Computed values

In6N3PAs2 (#157) was studied in r2SCAN+D3(BJ)+SOC, where its mean atomic volume equals 21 Å3/atom.